We ran DFT-PBEsol on MoRh<sub>3</sub>Ga<sub>2</sub> in P4/mmm and found that its density of states within about 0.2 eV of the Fermi level is 0.481 states/eV per atom, its shear modulus (Hill average) is 99.85 GPa, its Young's modulus (Hill average) is 263.1 GPa, its elastic constant C11 is 410.6 GPa, its elastic constant C12 is 116.9 GPa and its elastic constant C13 is 206.4 GPa. We ran DFT-PBEsol on MgTiZn6 in P4/mmm and found that its lowest optical phonon at the zone centre (negative if imaginary) is 90.22 cm⁻¹, its resistivity from phonons at 300 K (in the basal plane) is 23.41 μΩ cm, its resistivity from phonons at 300 K (along c) is 21.95 μΩ cm, its electron-phonon coupling constant λ is 0.527 and its electrons' mean free path at 300 K is 4.763 nm. When L12 Ag<sub>3</sub>In (+1% uniaxial strain along [111], other dimensions held) is calculated with DFT-PBEsol, the lowest optical phonon at the zone centre (negative if imaginary) is 93.91 cm⁻¹. We ran DFT-r2SCAN on TiCr<sub>2</sub>Mn in F-43m (remark: doubtful: a missing or small moment may come from starting with too little spin, or none) and found that its energy of formation is 0.16 eV/atom. When In<sub>3</sub>ScAl<sub>2</sub>Sb<sub>6</sub> in Pmm2 is calculated with DFT (LDA), the mean electron mass is 0.36 m_e. We ran DFT (LDA) on ZnInPS in R3m and found that its energy of formation is -0.50 eV/atom. We ran optPBE-vdW on Hf<sub>3</sub>InB in Pm-3m and found that its volume is 19.6 Å³/atom. When BaSr<sub>3</sub>SnGe<sub>3</sub> in Pmm2 is calculated with DFT-HSE06, the theoretical band gap is 0.00 eV. When TlSe-type InGaTe2 in I4/mcm (+1% biaxial strain in the (110) plane) is calculated with WC, the theoretical band gap is 0.00 eV. We ran DFT-r2SCAN on CaZn<sub>2</sub>Cu<sub>4</sub> in I4/mmm and found that its phonon-limited resistivity at 300 K is 11.8 μΩ cm. We ran DFT-PBEsol on ZnSbP in I2<sub>1</sub>2<sub>1</sub>2<sub>1</sub> and found that its energy of formation is -0.02 eV/atom. When CrHfWN<sub>3</sub> in P3m1 is calculated with DFT-r2SCAN, the lowest optical phonon at the zone centre (negative if imaginary) is 106.4 cm⁻¹.